Formula	Space group	System	Theory	Average DOS within approximately ±0.2 eV of the Fermi level [states/eV per atom]	Electron spin polarization in an energy window around E$_F$ [%]	Largest atomic spin magnetic moment [Bohr magnetons]	Strain-induced change in total energy [meV atom⁻¹]	τ$_{shear}$ [GPa]
monoclinic V$_3$Te$_4$	C2/m	+1.5% shear, axes [100] and [010]	DFT-PBEsol	0.746	10.69	1.687	0.791	0.812